DFT results

Calculations on Fe2Rh5Ni (I4/mmm) with BEEF-vdW yield a near-Fermi-level density of states (DOS, window half-width ≈ 0.4 eV) of 1.279 states/eV per atom and a maximum local spin moment of 2.956 Bohr magnetons.
Calculations on tetragonal Sc6Ni2Ga3Sn (No. 107) with HSE06 yield a near-Fermi-level density of states (DOS, window half-width ≈ 0.4 eV) of 0.445 states/eV per atom.
Calculations on monoclinic HfTa2Pt2S10 (No. 12) (at a pressure of 1.5 GPa) with r²SCAN+D3(BJ) yield a near-Fermi-level density of states (DOS, window half-width ≈ 0.4 eV) of 0.286 states/eV per atom.
Calculations on rhombohedral Ba2CoB2O6 (No. 166) (+2.4% equibiaxial strain in (0001)) with r2SCAN (remark: doubtful: the average over energy may be far from the value at the Fermi level itself, and can even change the other way) yield a near-Fermi-level density of states (DOS, window half-width ≈ 0.4 eV) of 0.250 states/eV per atom.
With LDA, we obtain for tetragonal Nb3W4Mo (No. 139) (I4/mmm ordering, 50% unlike pairs) a near-Fermi-level density of states (DOS, window half-width ≈ 0.4 eV) of 0.528 states/eV per atom.
With rev-vdW-DF2, we obtain for monoclinic Zr2SnTiTe8 (No. 12) (-1.5% equibiaxial strain in (001)) a near-Fermi-level density of states (DOS, window half-width ≈ 0.4 eV) of 0.491 states/eV per atom, an E(ε) − E(0) of 2.882 meV/atom and a half-trace of the in-plane stress tensor (compression negative) of -0.888 GPa.
With HSE06, we obtain for monoclinic Hf3O5 (No. 15) (lattice fixed to that of Ti3O5) (remark: doubtful: the average over energy may be far from the value at the Fermi level itself, and can even change the other way) a near-Fermi-level density of states (DOS, window half-width ≈ 0.4 eV) of 0.165 states/eV per atom.
With r2SCAN, we obtain for orthorhombic CV2 (at a pressure of 2.5 GPa) a near-Fermi-level density of states (DOS, window half-width ≈ 0.4 eV) of 0.577 states/eV per atom.
Calculations on Sc3HfAg4 (I4/mmm) (I4/mmm order with 50% unlike pairs) with AM05 yield a near-Fermi-level density of states (DOS, window half-width ≈ 0.4 eV) of 1.118 states/eV per atom.
With LDA, we obtain for rhombohedral La2Zn17 (No. 166) a near-Fermi-level density of states (DOS, window half-width ≈ 0.4 eV) of 0.273 states/eV per atom.
With r2SCAN, we obtain for trigonal ordered TaW4.5Mo0.5 (No. 164) (+0.8% equibiaxial strain in (11-20)) a near-Fermi-level density of states (DOS, window half-width ≈ 0.4 eV) of 0.368 states/eV per atom, an E(ε) − E(0) of 3.013 meV/atom and a half-trace of the in-plane stress tensor (compression negative) of 3.891 GPa.
Calculations on tetragonal FePd2Au (No. 123) (ferromagnetic alignment) with LDA yield a near-Fermi-level density of states (DOS, window half-width ≈ 0.4 eV) of 0.704 states/eV per atom, an electron spin polarization in an energy window around EF of -50.03 % and a maximum local spin moment of 2.889 Bohr magnetons.
With AM05, we obtain for Mg5Ir6Al (Immm) a near-Fermi-level density of states (DOS, window half-width ≈ 0.4 eV) of 0.715 states/eV per atom.
Calculations on V2Ti3Si4 (P21/c) with r2SCAN yield a near-Fermi-level density of states (DOS, window half-width ≈ 0.4 eV) of 0.470 states/eV per atom.
Calculations on orthorhombic Fe8Co3Pt2Ni3 (No. 38) (-0.8% equibiaxial strain in (100)) with r2SCAN yield a near-Fermi-level density of states (DOS, window half-width ≈ 0.4 eV) of 0.725 states/eV per atom, an electron spin polarization in an energy window around EF of -62.87 % and a maximum local spin moment of 3.011 Bohr magnetons.
Calculations on monoclinic Sb2AsTe (No. 12) (under +4.5% shear between [010] and [100]) with r²SCAN+SOC yield a near-Fermi-level density of states (DOS, window half-width ≈ 0.4 eV) of 0.531 states/eV per atom.